Simulation summary

Q: What does PBE give for Ni4Si3Ge in Pm?
A: The lattice constant a is 5.211 Å, the lattice constant b is 3.409 Å, the lattice constant c is 5.677 Å, the density is 6.450 g/cm³, the mean distance to the nearest neighbour is 2.303 Å and the β of the conventional cell is 90.06 °.

Q: What does PBE give for cristobalite-type aluminium phosphate in I-4?
A: The lattice constant a is 5.092 Å, the lattice constant c is 7.456 Å, the density is 2.095 g/cm³ and the mean distance to the nearest neighbour is 1.573 Å.
Experimentally, AlPO4 (berlinite, P3121) has a density of 2.64 g/cm³ (natural crystal).

Task: estimate the PBEsol result for ordered SrZr<sub>0.5</sub>Ti<sub>0.5</sub>O<sub>3</sub> in Amm2 (at 6 GPa).
Answer: lattice constant a 7.869 Å, lattice constant b 5.659 Å, lattice constant c 5.694 Å, density 5.374 g/cm³, mean distance to the nearest neighbour 2.055 Å and shortest distance from Sr to its first shell of neighbours 2.617 Å

Q: What does PBE give for Mg2GeSiN4 in Pc (-0.75% uniaxial strain along [001])?
A: The lattice constant a is 5.129 Å, the lattice constant b is 6.605 Å, the lattice constant c is 5.380 Å, the density is 3.742 g/cm³, the mean distance to the nearest neighbour is 1.869 Å and the shortest distance from Ge to its first shell of neighbours is 1.855 Å.

Task: estimate the PBEsol result for ordered Cd<sub>0.5</sub>Zn<sub>0.5</sub>O in P3m1.
Answer: lattice constant a 3.373 Å, lattice constant c 5.630 Å, density 6.279 g/cm³, mean distance to the nearest neighbour 2.016 Å, shortest distance from Zn to its first shell of neighbours 1.938 Å and longest distance from Zn to its first shell of neighbours 2.030 Å

Q: What does PBEsol give for Ti<sub>2</sub>VC<sub>3</sub> in Immm (ε<sub>biax</sub> = +0.5% in the (100) plane)?
A: The lattice constant a is 2.982 Å, the lattice constant b is 4.253 Å, the lattice constant c is 9.032 Å, the density is 5.298 g/cm³, the mean distance to the nearest neighbour is 2.108 Å and the shortest distance from Ti to its first shell of neighbours is 2.123 Å.

Task: estimate the PBEsol result for V3Si4As2 in C222.
Answer: lattice constant a 4.608 Å, lattice constant b 7.974 Å, lattice constant c 6.452 Å, density 5.814 g/cm³ and mean distance to the nearest neighbour 2.480 Å

Task: estimate the PBE+U result for K<sub>2</sub>Mn<sub>3</sub>ZrF<sub>12</sub> in R-3m.
Answer: lattice constant a 7.621 Å and lattice constant c 20.14 Å

Q: What does PBEsol give for YScAlN<sub>3</sub> in P3m1 (ε<sub>biax</sub> = +1% in the (0001) plane)?
A: The lattice constant a is 3.212 Å, the lattice constant c is 7.669 Å, the density is 4.916 g/cm³, the mean distance to the nearest neighbour is 2.223 Å, the shortest distance from N to its first shell of neighbours is 2.156 Å and the longest distance from N to its first shell of neighbours is 2.350 Å.

Q: What does PBE+U give for SrCrGe<sub>2</sub>O<sub>7</sub> in Cmcm?
A: The lattice constant a is 5.518 Å, the lattice constant b is 15.69 Å and the lattice constant c is 7.329 Å.

Task: estimate the PBE+D3(BJ) result for hexagonal mercury(II) oxide (ε<sub>biax</sub> = -1.5% in the (0001) plane).
Answer: lattice constant a 3.594 Å, lattice constant c 8.915 Å, density 10.82 g/cm³, mean distance to the nearest neighbour 2.074 Å, shortest distance from O to its first shell of neighbours 2.074 Å and longest distance from O to its first shell of neighbours 2.074 Å
Experiment gives unstrained HgO (trigonal, P3121) a = 3.577, c = 8.681 Å and a density of 11.14 g/cm³.

Q: What does PBE give for InAlGa2P4 in Cm?
A: The lattice constant a is 14.74 Å, the lattice constant b is 3.957 Å, the lattice constant c is 6.872 Å, the density is 3.792 g/cm³, the mean distance to the nearest neighbour is 2.404 Å and the β of the conventional cell is 117.7 °.

Q: What does r²SCAN+D3(BJ) give for ordered GaSe<sub>0.75</sub>S<sub>0.25</sub> in Cm?
A: The lattice constant a is 16.06 Å, the lattice constant b is 3.711 Å, the lattice constant c is 6.423 Å, the density is 4.796 g/cm³, the mean distance to the nearest neighbour is 2.405 Å and the β of the conventional cell is 97.56 °.

Q: What does PBEsol give for ordered In<sub>0.75</sub>Ga<sub>0.125</sub>Al<sub>0.125</sub>N in P3m1 (uniaxial strain ε = -4.5% along [0001])?
A: The lattice constant a is 6.956 Å, the lattice constant c is 5.318 Å, the density is 6.689 g/cm³, the mean distance to the nearest neighbour is 1.991 Å, the shortest distance from In to its first shell of neighbours is 2.110 Å and the longest distance from In to its first shell of neighbours is 2.165 Å.

Q: What does PBE give for chalcopyrite AgGaS2 in I-42d (-2% biaxial strain in the (001) plane)?
A: The lattice constant a is 5.656 Å, the lattice constant c is 10.91 Å, the density is 4.600 g/cm³, the mean distance to the nearest neighbour is 2.369 Å, the shortest distance from Ag to its first shell of neighbours is 2.540 Å and the longest distance from Ag to its first shell of neighbours is 2.540 Å.
In experiments on unstrained AgGaS2 (I-42d), a = 5.755 Å and the density is 4.702 g/cm³ (298 K).

Task: estimate the PBEsol result for ordered Ge<sub>0.5</sub>Si<sub>0.5</sub>O<sub>2</sub> in Cmmm.
Answer: lattice constant a 6.062 Å, lattice constant b 6.129 Å, lattice constant c 2.785 Å, density 5.286 g/cm³, mean distance to the nearest neighbour 1.809 Å and shortest distance from O to its first shell of neighbours 1.799 Å

Task: estimate the PBEsol result for a 2D sheet of ScSbTe<sub>3</sub>.
Answer: lattice constant a 4.170 Å, mean distance to the nearest neighbour 2.914 Å and height between the outermost atoms 7.063 Å

Task: estimate the r2SCAN result for TiNbRu<sub>4</sub>IrAl<sub>3</sub> in Amm2.
Answer: lattice constant a 3.074 Å, lattice constant b 4.317 Å, lattice constant c 21.34 Å, density 9.598 g/cm³, mean distance to the nearest neighbour 2.566 Å and shortest distance from Ti to its first shell of neighbours 2.504 Å

Task: estimate the PBEsol result for W<sub>3</sub>Mo<sub>4</sub> in R-3m.
Answer: lattice constant a 2.972 Å, lattice constant c 43.60 Å, density 13.97 g/cm³ and mean distance to the nearest neighbour 2.687 Å

Q: What does rev-vdW-DF2 give for ordered W<sub>0.5</sub>Mo<sub>0.5</sub>Se<sub>0.5</sub>Te<sub>1.5</sub> in P3m1 (at 2 GPa)?
A: The lattice constant a is 3.448 Å, the lattice constant c is 13.45 Å, the density is 8.891 g/cm³, the mean distance to the nearest neighbour is 2.665 Å, the shortest distance from Se to its first shell of neighbours is 2.558 Å and the longest distance from Se to its first shell of neighbours is 2.558 Å.

Task: estimate the PBE result for CaCdO<sub>2</sub> in P4/mmm (ε<sub>biax</sub> = +2.4% in the (001) plane).
Answer: lattice constant a 3.480 Å, lattice constant c 4.713 Å, density 5.368 g/cm³, mean distance to the nearest neighbour 2.356 Å, shortest distance from O to its first shell of neighbours 2.356 Å and longest distance from O to its first shell of neighbours 2.461 Å

Task: estimate the PBEsol result for RbLaAu4O8 in I-4 (-1.2% biaxial strain in the (001) plane).
Answer: lattice constant a 6.208 Å, lattice constant c 10.27 Å, density 9.570 g/cm³, mean distance to the nearest neighbour 2.087 Å, shortest distance from Au to its first shell of neighbours 1.995 Å and longest distance from Au to its first shell of neighbours 2.009 Å

Q: What does PBE+D3(BJ) give for Hf<sub>3</sub>SSe<sub>5</sub> in P3m1 (at 2 GPa)?
A: The lattice constant a is 3.658 Å, the lattice constant c is 17.57 Å, the density is 7.848 g/cm³, the mean distance to the nearest neighbour is 2.623 Å, the shortest distance from Se to its first shell of neighbours is 2.648 Å and the longest distance from Se to its first shell of neighbours is 2.662 Å.

Task: estimate the r2SCAN result for Ba<sub>2</sub>PbSnO<sub>6</sub> in P4/mmm (ε<sub>biax</sub> = -0.5% in the (001) plane).
Answer: lattice constant a 4.194 Å, lattice constant c 8.469 Å, density 7.765 g/cm³, mean distance to the nearest neighbour 2.250 Å, shortest distance from Pb to its first shell of neighbours 2.097 Å and longest distance from Pb to its first shell of neighbours 2.191 Å

Q: What does PBE give for Ru<sub>4</sub>Co in R-3m?
A: The lattice constant a is 2.674 Å, the lattice constant c is 32.36 Å, the density is 11.52 g/cm³, the mean distance to the nearest neighbour is 2.630 Å, the shortest distance from Ru to its first shell of neighbours is 2.601 Å and the longest distance from Ru to its first shell of neighbours is 2.694 Å.

Task: estimate the PBE result for ordered Sn<sub>0.2</sub>Ge<sub>0.4</sub>Si<sub>0.4</sub> in R3m (ε<sub>biax</sub> = -2.4% in the (0001) plane).
Answer: lattice constant a 3.975 Å, lattice constant c 51.94 Å, density 4.487 g/cm³, mean distance to the nearest neighbour 2.461 Å, shortest distance from Sn to its first shell of neighbours 2.601 Å and longest distance from Sn to its first shell of neighbours 2.755 Å

Task: estimate the PBE result for wurtzite beryllia in P6<sub>3</sub>mc (ε<sub>biax</sub> = +1.2% in the (0001) plane).
Answer: lattice constant a 2.746 Å, lattice constant c 4.388 Å, density 2.899 g/cm³, mean distance to the nearest neighbour 1.664 Å, shortest distance from O to its first shell of neighbours 1.664 Å and longest distance from O to its first shell of neighbours 1.672 Å
In experiments on unstrained BeO (bromellite, P63mc), the density is 3.02 g/cm³. In experiments on unstrained BeO (wurtzite, P63mc), a = 2.7, c = 4.38 Å.

Q: What does PBE+D3(BJ) give for TaWS<sub>2</sub>Se<sub>2</sub> in P3m1?
A: The lattice constant a is 3.289 Å, the lattice constant c is 12.34 Å, the density is 8.428 g/cm³ and the mean distance to the nearest neighbour is 2.480 Å.

Q: What does PBE+D3(BJ) give for NbWS<sub>2</sub>Te<sub>2</sub> in P3m1 (uniaxial strain ε = +0.8% along [1-100])?
A: The lattice constant a is 3.405 Å, the lattice constant c is 12.85 Å, the density is 7.710 g/cm³, the mean distance to the nearest neighbour is 2.543 Å, the shortest distance from W to its first shell of neighbours is 2.438 Å and the longest distance from W to its first shell of neighbours is 2.729 Å.

Task: estimate the PBEsol result for TiS (titanium(II) sulfide) in R-3m.
Answer: lattice constant a 3.393 Å, lattice constant c 26.44 Å, density 4.532 g/cm³, mean distance to the nearest neighbour 2.405 Å and shortest distance from Ti to another atom 2.344 Å
Experiment gives it a = 3.417, c = 26.4 Å (high-temperature form, NiAs superlattice). Experiment gives TiS (P63/mmc) a density of 4.46 g/cm³.

Q: What does PBE+D3(BJ) give for VWSSe3 in P3m1 (+2% biaxial strain in the (0001) plane)?
A: The lattice constant a is 3.311 Å, the lattice constant c is 12.32 Å, the density is 7.149 g/cm³, the mean distance to the nearest neighbour is 2.479 Å, the shortest distance from S to its first shell of neighbours is 2.431 Å and the longest distance from S to its first shell of neighbours is 2.431 Å.

Q: What does LDA give for RuCoNiSi<sub>6</sub> in P3m1 (ε<sub>biax</sub> = -0.75% in the (0001) plane)?
A: The lattice constant a is 3.767 Å, the lattice constant c is 9.525 Å, the density is 5.494 g/cm³, the mean distance to the nearest neighbour is 2.292 Å, the shortest distance from Ru to its first shell of neighbours is 2.358 Å and the longest distance from Ru to its first shell of neighbours is 2.492 Å.